First-principles data

formula, symmetry, functional, intrinsic resistivity at 300 K [micro-ohm cm]
TaInSeS, P3m1, GGA-PBEsol, 51
intermetallic Li3MgPb4, Im-3m, r²SCAN, 17
lanthanum aluminum iodide La2Al2I, P6_3/mmc, GGA-PBEsol, 32
intermetallic Zr4RuOs3, I4/mmm, GGA-PBEsol, 5
titanium aluminum boride Ti3AlB4, P-6m2, GGA-PBEsol, 15
intermetallic TcRh5, P4/mmm, GGA-PBEsol, 10
intermetallic Mg6CdIn, P-6m2, r²SCAN, 9
Ti2SiH, I4/mcm, r²SCAN, 33